At the HSE06 level, Al5Sc3YLuLa5SiO23N [C2, No. 5] shows an average volume per atom of 12.7 Å³ per atom.